Cr(110) on Al-ended Ti3AlC2(0001) (312 MAX structure) / r2SCAN+rVV10 / work of separation 3.47 J/m² / spacing 2.15 Å
Fm-3m KF(100) on Fd-3m MgSc2S4(110), fit 2 / r2SCAN+rVV10 / work of separation 0.557 J/m² / shortest distance across 2.01 Å / interface dipole -1.57 eV
hexagonal La(0001) on hexagonal ZnO(0001)A / r2SCAN+rVV10 (remark: this method failed a lab check: work of separation) / work of separation 3.04 J/m²
P63mc ZnO(10-10) on C2/m AlNbO4(001) / r2SCAN+rVV10 / work of separation 1.12 J/m² / shortest distance across 1.96 Å / interface dipole -0.0418 eV